Simulation summary

1. W2Zr3 in I4/mmm: r2SCAN+SOC density of states within about 0.2 eV of the Fermi energy 1.394 states/eV per atom
2. Hf4FeCu3 in P4/mmm: optB88-vdW density of states within about 0.2 eV of the Fermi energy 1.058 states/eV per atom, degree of spin polarisation around EF 3.90 %, maximum site-projected spin moment 0.855 Bohr magnetons
3. dinickel germanide in P-62m, lattice parameters set to Pt2Ge values: PBEsol density of states within about 0.2 eV of the Fermi energy 0.495 states/eV per atom
4. MnSb2Ti in P-3m1, lattice parameters set to MnHfSb2 values: SCAN density of states within about 0.2 eV of the Fermi energy 0.377 states/eV per atom, ⟨vF⟩ 3.825 10⁵ m/s, degree of spin polarisation around EF 7.88 %, maximum site-projected spin moment 4.049 Bohr magnetons